DFT results

Compound	Space group	Functional	Remark	Result
NaAuI6	P-1	r2SCAN+rVV10	-	electron band mass 2.00 mₑ
tetragonal Y₂Pt₄P₃	#119	r²SCAN	metallic, and in good metals electrons carry most of the heat	ratio of bulk modulus to shear modulus 4.40; vl 4.37 km/s; shear sound velocity 1.82 km/s; average sound velocity 2.06 km/s; T_Debye 236 K; minimum lattice thermal conductivity 0.66 W/mK